Within DFT-PBEsol, Mg1 Pb7 S8 (No. 12) is found to have a conduction-band effective mass of 0.20 m₀.